{"formula": "single He atom inserted into amorphous TaN", "case": "in one cell, at the most stable site, with nearby atoms N 2.36, N 2.40, N 2.48, N 2.53, N 2.57, N 2.63, Ta 2.81, Ta 2.81, Ta 2.89, Ta 3.00, Ta 3.08, Ta 3.13, Ta 3.22, Ta 3.36, Ta 3.36, Ta 3.37 Å away", "xc": "r²SCAN", "remark": "a learned potential made the glass", "lowest of the three He vibrational frequencies with host atoms fixed [1/cm]": 249, "frozen-host He vibrational frequency ν_2 (second of three in ascending order) [1/cm]": 404, "highest of the three He vibrational frequencies with host atoms fixed [1/cm]": 502}